DFT results

bare Mo(110), reaction MoCl5 → MoCl4* + Cl* at a full inhibitor layer of benzaldehyde (bound by benzaldehyde → C7H5O* + ½ H2; 2.0 per nm²), less one molecule per cell,, 1.54 nm² cell, gas at 10 Pa; transition-state theory on rev-vdW-DF2//r2SCAN+rVV10 (remark: not checked against measurements; an upper limit; other bonds change too; with estimated vibrations); log10 of the net rate per site in s⁻¹, ignoring competing reactions (250 °C): 4.1; log10 of the net rate per site in s⁻¹, ignoring competing reactions (400 °C): 4.1; log10 of the net rate per site in s⁻¹, ignoring competing reactions (550 °C): 4.0
amorphous SiO2 with 4.1 OH/nm², reaction [C2H3O2]* + HfCp(OMe)3 → OMe* + [C2H3O2]Hf(C5H5)(OMe)2 (HfCp(OMe)3 = (cyclopentadienyl)trimethoxohafnium) at a full inhibitor layer of acetic acid (bound by AcOH + OH* → C2H3O2* + H2O; 3.4 per nm²), 1.45 nm² supercell, gas pressure 10 Pa; transition-state theory on optB88-vdW//r2SCAN+rVV10 (remark: not checked against measurements; one patch of a glass that a learned potential made; the slab has a lower form; with estimated vibrations); log10 of the net rate per site in s⁻¹, ignoring competing reactions (150 °C): -3.7; log10 of the net rate per site in s⁻¹, ignoring competing reactions (250 °C): -4.0; log10 of the net rate per site in s⁻¹, ignoring competing reactions (350 °C): -4.2